Computed values

substitutional Ga on Si site 2 (1 Ti, 2 Ge and 2 Si neighbors) in plane 1 of the amorphous Ti0.33(Si,Ge)0.67/Si0.5Ge0.5 interface (sample 2)
functional: HSE06 + SOC
segregation energy from the bulk: -0.53 eV
shift of the electron barrier: 0.119 eV

P-for-Si substitution at plane 5, site 1 (4-fold coordinated by Si) in a-Ti0.50Si0.50-on-Si contact sample 17
functional: r2SCAN (our DFT code, on VASP's structure)
segregation energy from the bulk: -0.33 eV
shift of the electron barrier: -0.926 eV

S dopant occupying void site 1, surrounded by 4 Ti, 2 Ge and 1 Si atoms, in the film of amorphous-Ti0.62(Si,Ge)0.38-on-Si0.5Ge0.5 contact sample 4
functional: r2SCAN (our DFT code, on VASP's structure, k points: 4)
segregation energy from the bulk: -2.61 eV
shift of the electron barrier: 0.07 eV

Sn for Si in plane 5 (site 1, with 3 Ge and 1 Si as neighbours) at a contact of amorphous Ti0.50(Si,Ge)0.50 on Si0.5Ge0.5, sample 13
functional: HSE06 + SOC
segregation energy from the bulk: 0.09 eV
shift of the electron barrier: -0.022 eV

Sb for Si in plane 1 (site 2, with 2 Ti and 2 Si as neighbours) at a contact of amorphous Ti0.50Si0.50 on Si, sample 10
functional: HSE06 + SOC
segregation energy from the bulk: -1.40 eV
shift of the electron barrier: -0.114 eV

B impurity occupying Ge site 5 in the amorphous Ti0.50Ge0.50 contact film on Ge (sample 3, neighbouring atoms: 5 Ti and 3 Ge)
functional: r2SCAN (VASP, unrelaxed, k points: 4)
segregation energy from the bulk: -0.09 eV
shift of the electron barrier: 0.013 eV

C-for-Si substitution at plane 4, site 2 (4-fold coordinated by Si) in a-Ti0.50Si0.50-on-Si contact sample 26
functional: HSE06 + SOC
segregation energy from the bulk: -0.07 eV
shift of the electron barrier: 0.031 eV

gallium replacing silicon at site 3 (surrounded by 2 Ti and 3 Si) in atomic plane 1 of sample 15 of an amorphous Ti0.50Si0.50 contact on silicon
functional: r2SCAN (our DFT code, on VASP's structure)
segregation energy from the bulk: -0.95 eV
shift of the electron barrier: 0.099 eV

Al_Si defect coordinated to 1 Ge and 3 Si at site 1 in plane 4 of Si0.5Ge0.5/a-Ti0.50(Si,Ge)0.50 junction sample 3
functional: HSE06 + SOC
segregation energy from the bulk: -0.23 eV
shift of the electron barrier: 0.624 eV

B substituting for Si in plane 3 (site 1, 4 Si neighbors) at the a-Ti0.50Si0.50/Si interface, wide sample 1
functional: HSE06 (VASP, unrelaxed)
segregation energy from the bulk: -1.18 eV
shift of the electron barrier: 0.213 eV

As for Si in the film (site 11, with 5 Ti and 2 Si as neighbours) at a contact of amorphous Ti0.50Si0.50 on Si, sample 6
functional: r2SCAN (VASP, relaxed, k points: 4)
segregation energy from the bulk: -0.14 eV
shift of the electron barrier: -0.014 eV
volume added by the dopant: 2.24 Å³

In for Ge in the film (site 15, with 5 Ti, 2 Ge and 2 Si as neighbours) at a contact of amorphous Ti0.50(Si,Ge)0.50 on Si0.5Ge0.5, wide sample 4
functional: r2SCAN (VASP, unrelaxed, cutoff ev: 420, datasets: semicore, spin orbit: False)
segregation energy from the bulk: -0.17 eV
shift of the electron barrier: 0.004 eV

B for Si in plane 3 (site 2, with 4 Si as neighbours) at a contact of amorphous Hf0.50Si0.50 on Si, sample 1
functional: HSE06 + SOC
segregation energy from the bulk: -0.83 eV
shift of the electron barrier: 0.685 eV

Al impurity occupying Si site 1 in the amorphous Ti0.50Si0.50 contact film on Si (sample 6, neighbouring atoms: 2 Ti and 4 Si)
functional: HSE06 + SOC
segregation energy from the bulk: -1.44 eV
shift of the electron barrier: 0.152 eV

B substituting for Ge in plane 1 at the interface of amorphous Ti0.50(Si,Ge)0.50 on Si0.5Ge0.5 (site 2, with 3 Ti, 2 Ge and 1 Si neighbors, sample 2)
functional: HSE06 + SOC
segregation energy from the bulk: -0.65 eV
shift of the electron barrier: 0.02 eV

As for Ge in the film (site 5, with 5 Ti, 1 Ge and 1 Si as neighbours) at a contact of amorphous Ti0.33(Si,Ge)0.67 on Si0.5Ge0.5, sample 2
functional: HSE06 (VASP, unrelaxed, k points: 2)
segregation energy from the bulk: -1.18 eV
shift of the electron barrier: -0.067 eV